DFT results

BaEu4La [P4/mmm] | DFT (PBEsol) | transverse speed of sound in a polycrystal 1.264 km/s | elastic Debye temperature 122.5 K
calcium diphosphate [C2/m] | DFT (PBEsol) | transverse speed of sound in a polycrystal 3.906 km/s | elastic Debye temperature 552.5 K
HgZn2Te3 [C2221] | DFT (PBEsol) | transverse speed of sound in a polycrystal 1.748 km/s | elastic Debye temperature 187.6 K
Mg4SnSe5 [Immm] | DFT (PBEsol) | transverse speed of sound in a polycrystal 2.829 km/s | elastic Debye temperature 335.1 K
Cd2Si2PSb3 [C2] | DFT (PBEsol) | transverse speed of sound in a polycrystal 2.272 km/s | elastic Debye temperature 251.0 K
Cs2SrSn2SeS3 [Cm] | DFT (PBEsol) | transverse speed of sound in a polycrystal 1.404 km/s | elastic Debye temperature 148.0 K
SrIn5Pd2 [Immm] | DFT (PBEsol) | transverse speed of sound in a polycrystal 1.900 km/s | elastic Debye temperature 222.5 K
B5PAs3Sb [R3m] | DFT (PBEsol) | transverse speed of sound in a polycrystal 4.844 km/s | elastic Debye temperature 658.1 K